{"formula": "amorphous Ga-Zn oxide (Ga:Zn = 5:1)", "case": "O atom (bonded to 3 Ga at 1.85 to 1.90 Å), defect-free, quenched sample 2", "xc": "r²SCAN with semicore states", "remark": "such values missed their lab check; a learned potential made the glass", "quadrupole coupling C_Q of ¹⁷O [MHz]": 3.95}
{"formula": "wurtzite AlN with Mg on 25% of the cation sites and Ta on 12.5% of the cation sites", "case": "(0001) film at +2% biaxial strain, one quasi-random Al30Mg12Ta6N48 cell", "xc": "LDA", "remark": "not checked against measurements", "longitudinal sound speed along c at open circuit [km/s]": 7.28}